Simulation summary

Pt8Cu in I4/mmm
functional: PET-OMat-S (machine-learned potential)
formation energy: 0.0 eV per atom

CuAg2PO4 in P1, triclinic
functional: HSE06
formation energy: -1.2 eV per atom

Sr4ZnCdGe4O2S12 in P-4
functional: LDA
remark: doubtful: it includes the strain energy of another functional's geometry
formation energy: -1.4 eV per atom

BiLa6SbSe6 in Cm, monoclinic
functional: optPBE-vdW
remark: doubtful: it includes the strain energy of another functional's geometry
formation energy: -1.7 eV per atom